Calculated properties

Formula; Functional; Remark; Hirshfeld charge on the Pt in the product [e]
oxidative addition Pt(CH₂CHCH₂)₂(g) + HCl(g) → PtH(CH₂CHCH₂)₂Cl(g); ωB97X-D3(BJ); a species has a lower, rearranged form; 0.45